Computed values

When a Ge substitutional on O (next to 2 Sn) in pyrochlore La2Sn2O7 (1 in 28) is calculated with DD-RSH-CAM (remark: doubtful), the calculated maximum gap around the Fermi energy is 2.441 eV. When undoped La2Sn2O7 (cubic, Fd-3m) is measured, the optical gap is 3.93 eV (hydrothermal powder, 13 nm crystallites, from absorption edge, UV-vis diffuse reflectance).
We ran HSE06 on a La substitutional on Nb in A15 Nb3Sn [Pm-3n, no. 223] (1 in 24) and found that its substitutional energy is 2.06 eV.
We ran HSE06 on Mo2CSi [P-6m2, no. 187] (remark: doubtful: it includes the strain energy of another functional's geometry) and found that its enthalpy of formation is -0.09 eV atom⁻¹.
We ran GGA-PBEsol on CaY4Rh5 [P4/mmm] and found that its lowest q = 0 optical phonon frequency ν_opt (minus sign if imaginary) is 41.14 cm^-1.
We ran GGA-PBEsol on a (101)-cut slab of CoIn2 (about 8 Å thick, with Fe for the outermost Co) and found that its mean NN distance is 2.542 Å, its vertical distance between the top and bottom atoms is 6.945 Å and its separation between a replacement atom and the closest atom in the rest of the thin film is 2.462 Å.
We ran PET-OMat-S (machine-learned potential) on CuZnGaS3 [Cm] and found that its arithmetic mean of the Voigt and Reuss shear moduli is 34.41 GPa, its Young's modulus E in the Hill approximation is 89.02 GPa, its max. Γ phonon freq. (computed cell) is 359.8 cm^-1, its VRH Poisson's ratio is 0.294, its polycrystalline longitudinal sound velocity is 5.306 km s⁻¹ and its vt (polycrystal) is 2.868 km s⁻¹.
We ran r²SCAN on a (010)-oriented surface of NbP2 [C2/m, no. 12] (9.7 Å film) (remark: doubtful) and found that its work function Φ is 4.52 eV.
We ran r²SCAN+SOC on a (010)-oriented surface of Zr2AlSi2 [C2/c, no. 15] (7.8 Å film) (remark: doubtful: it includes the strain energy of another functional's geometry) and found that its surface energy σ is 1.73 J m-2.
When LaPdCuGa [R3m, no. 160] is calculated with PET-OMat-S (machine-learned potential), the lowest q = 0 optical phonon frequency ν_opt (minus sign if imaginary) is 54.71 cm^-1.
When Sc2CuAuGa2 [Pmc21] is calculated with r²SCAN, the DOS near EF (about ±0.4 eV) is 0.465 states/eV per atom and the ΔH_mix relative to ScCuGa (Pnma) and ScAuGa (Pnma) is 2.68 meV per atom.
We ran r²SCAN+rVV10 on 4Hb-TaSe2 and found that its DOS near EF (about ±0.4 eV) is 0.527 states/eV per atom.
We ran PET-OMat-S (machine-learned potential) on V6IrAu [Pm-3, no. 200] and found that its volume per atom is 14.0 Å3/atom.